First-principles data

formula & space group & system & method & quadrupole coupling constant C$_Q$(²⁷Al) [MHz] & net unpaired spin inside the atomic Voronoi polyhedron [electrons] \\
\hline
wurtzite AlN & P63mc & Ru on Al's site, charge -2, spin 3/2, about C3v symmetry, nucleus: Al with 4 N at 1.88 to 1.89 Å, 5.23 Å from the atom with the most spin & DD-PBE0 on HSE06 geometries & -0.28 & 0.002 \\
alpha-Al2O3 & R-3c & interstitial Rh, charge +2, spin 1/2, about Ci symmetry, nucleus: Al with 6 O at 1.80 to 2.10 Å, 2.86 Å from the atom with the most spin, mean of 2 alike & DD-PBE0 on HSE06 geometries & 2.76 & -0.002 \\